formula  symmetry  case  method  remark  result
21R-SiC  R3m  +1.5% biaxial strain in the (11-20) plane, other dimensions held  PET-OMAD-S+D3(BJ) (machine-learned potential)  -  energy relative to the unstrained cell 7.899 meV/atom; mean in-plane stress, positive in tension 8.051 GPa
zirconium nitride bromide  -  2D sheet, ε_biax = -1% in plane  DFT (LDA)  -  energy relative to the unstrained cell 2.861 meV/atom; mean in-plane stress, positive in tension -1.806 N/m
tetragonal RbCuMnS2  No. 119  biaxially strained by +0.5% in the (100) plane  SevenNet-l3i5 (machine-learned potential)  -  energy relative to the unstrained cell 0.198 meV/atom; mean in-plane stress, positive in tension 0.287 GPa
monoclinic HfWO5  No. 6  under biaxial strain of +3% in the (100) plane, other dimensions fixed  DFT (PBE)  doubtful  energy relative to the unstrained cell 24.42 meV/atom
orthorhombic LiInSeTe  No. 24  biaxially strained by +0.75% in the (001) plane  MACE-MPA-0 (machine-learned potential)  -  energy relative to the unstrained cell 0.315 meV/atom; mean in-plane stress, positive in tension 0.220 GPa
CuAu-I ordered InGaAs2  -  +1% [110] uniaxial strain  DFT (LDA)  doubtful: it includes the strain energy of another functional's geometry  energy relative to the unstrained cell 1.302 meV/atom
orthorhombic HfZrTi2N4  No. 47  biaxially strained by +1.2% in the (100) plane  SevenNet-l3i5 (machine-learned potential)  -  energy relative to the unstrained cell 4.685 meV/atom; mean in-plane stress, positive in tension 5.627 GPa
rhombohedral RuFe3C4  No. 146  under biaxial strain of -2.25% in the (11-20) plane, other dimensions fixed  DFT (LDA)  -  energy relative to the unstrained cell 14.58 meV/atom; mean in-plane stress, positive in tension -12.98 GPa
cubic tricesium antimonide  No. 225  biaxially strained by +1.6% in the (110) plane  PBE+D3(BJ)  -  energy relative to the unstrained cell 1.910 meV/atom; mean in-plane stress, positive in tension 0.376 GPa
trigonal In3GaSe3S  No. 156  biaxially strained by -1.5% in the (0001) plane  SevenNet-l3i5+D3(BJ) (machine-learned potential)  -  energy relative to the unstrained cell 3.452 meV/atom; mean in-plane stress, positive in tension -1.379 GPa
rhombohedral GaAl4P5  No. 160  biaxially strained by +3% in the (0001) plane  GFN1-xTB (tight binding)  -  energy relative to the unstrained cell 17.02 meV/atom; mean in-plane stress, positive in tension 4.012 GPa
monoclinic Zn2SnGeO6  No. 12  +2% [001] uniaxial strain  PET-MAD-S 1.6 (machine-learned potential)  -  energy relative to the unstrained cell 3.230 meV/atom; uniaxial stress, positive in tension 4.539 GPa
orthorhombic TlGaPAs  No. 25  under biaxial strain of +1.5% in the (001) plane, other dimensions fixed  MACE-MPA-0 (machine-learned potential)  -  energy relative to the unstrained cell 4.104 meV/atom; mean in-plane stress, positive in tension 1.643 GPa
hexagonal close-packed metallic silver  -  biaxially strained by -3% in the (0001) plane  DFT (PBE)  doubtful  energy relative to the unstrained cell 18.08 meV/atom
rhombohedral Mg2GeSiO6  No. 146  biaxially strained by -2.4% in the (0001) plane  rigid-ion Morse (force field)  -  energy relative to the unstrained cell 17.85 meV/atom; mean in-plane stress, positive in tension -12.89 GPa
orthorhombic MnCoPdNi  No. 25  under biaxial strain of +2.25% in the (100) plane, other dimensions fixed  MACE-MPA-0 (machine-learned potential)  -  energy relative to the unstrained cell 15.81 meV/atom; mean in-plane stress, positive in tension 8.225 GPa
Sc3AlN4  P4/mmm  +2.4% uniaxial strain along [110], other dimensions held  PET-OMAD-S+D3(BJ) (machine-learned potential)  -  energy relative to the unstrained cell 7.655 meV/atom; uniaxial stress, positive in tension 9.362 GPa
GeSiO4  P21  +0.75% biaxial strain in the (001) plane  DFT (PBEsol)  -  energy relative to the unstrained cell 0.070 meV/atom; mean in-plane stress, positive in tension 0.355 GPa
cubic Al4AsP3  No. 215  biaxially strained by +0.75% in the (111) plane  GFN1-xTB (tight binding)  -  energy relative to the unstrained cell 1.085 meV/atom; mean in-plane stress, positive in tension 1.053 GPa
rhombohedral Sb  R-3m  -0.75% biaxial strain in the (10-10) plane  PET-OMat-S (machine-learned potential)  -  energy relative to the unstrained cell 0.532 meV/atom; mean in-plane stress, positive in tension -0.368 GPa
Ti3GeO8  P3m1  +2% biaxial strain in the (11-20) plane  DFT (PBEsol)  -  energy relative to the unstrained cell 5.673 meV/atom; mean in-plane stress, positive in tension 2.059 GPa
cubic ZrPtSi  No. 216  biaxially strained by -1.5% in the (001) plane  PET-MAD-S 1.6+D3(BJ) (machine-learned potential)  -  energy relative to the unstrained cell 6.177 meV/atom; mean in-plane stress, positive in tension -3.611 GPa
corundum-type gallium sesquioxide  -  biaxially strained by -1% in the (0001) plane  GFN1-xTB (tight binding)  -  energy relative to the unstrained cell 1.958 meV/atom; mean in-plane stress, positive in tension -3.063 GPa
K3BiNb2O9  P4mm  +2.4% biaxial strain in the (001) plane  DFT (PBE)  doubtful  energy relative to the unstrained cell 15.14 meV/atom